formula & symmetry & functional & ρ [g cm⁻³] & avg. NN distance r_NN [Å] & lattice parameter a [Å] & cell length c [Å] & ⟨d_NN⟩ (Zn site, 12-fold coordination) [Å] \\
\hline
Pd6ZnHf & P4/mmm, tetragonal & r²SCAN & 12.05 & 2.745 & 3.951 & 15.58 & 2.763 \\